DFT results

formula & symmetry & case & method & remark & result \\
\hline
PtSi$_{3}$As$_{2}$ & #1 & electrons as charge carriers & HSE06 with spin–orbit coupling & - & 900 K Seebeck coefficient when doped to 1e+18 carriers per cubic centimeter -426 uV/K; 900 K Seebeck coefficient when doped to 1e+19 carriers per cubic centimeter -400 uV/K; 900 K Seebeck coefficient when doped to 1e+20 carriers per cubic centimeter -226 uV/K; 900 K Seebeck coefficient when doped to 1e+21 carriers per cubic centimeter -78 uV/K \\
hexagonal chromium disilicide & - & - & r2SCAN with spin–orbit coupling & The undoped crystal's own electrons and holes change the coefficient by 10 μV/K or more up to 10¹⁹ per cm³ at 600 K and up to 10²⁰ at 900 K, and the second set's often at heavier doping and lower temperature too. Those values hang on the gap, and on giving electrons and holes the same relaxation time. HSE06 gives these bands a gap of 1.37 eV & undoped electrical conductivity over relaxation time along the a axis at 300 K 7e-05 ×10¹⁸ per Ω m s; undoped electrical conductivity over relaxation time along the a axis at 600 K 0.047 ×10¹⁸ per Ω m s; undoped electrical conductivity over relaxation time along the a axis at 900 K 0.50 ×10¹⁸ per Ω m s; intrinsic electrical conductivity in the c direction divided by the relaxation time at 300 K 8.6e-05 ×10¹⁸ per Ω m s; intrinsic electrical conductivity in the c direction divided by the relaxation time at 600 K 0.060 ×10¹⁸ per Ω m s; intrinsic electrical conductivity in the c direction divided by the relaxation time at 900 K 0.75 ×10¹⁸ per Ω m s \\
BaCuGaF$_{6}$ & #5 & electrons as charge carriers & r2SCAN with spin–orbit coupling & - & 900 K Seebeck coefficient when doped to 1e+18 carriers per cubic centimeter -583 uV/K; 900 K Seebeck coefficient when doped to 1e+19 carriers per cubic centimeter -386 uV/K; 900 K Seebeck coefficient when doped to 1e+20 carriers per cubic centimeter -197 uV/K \\
cubic magnesium peroxide & - & p-type transport & HSE06 with spin–orbit coupling & - & 600 K Seebeck coefficient when doped to 1e+18 carriers per cubic centimeter 841 uV/K; 600 K Seebeck coefficient when doped to 1e+19 carriers per cubic centimeter 643 uV/K; 600 K Seebeck coefficient when doped to 1e+20 carriers per cubic centimeter 444 uV/K; 600 K Seebeck coefficient when doped to 1e+21 carriers per cubic centimeter 248 uV/K \\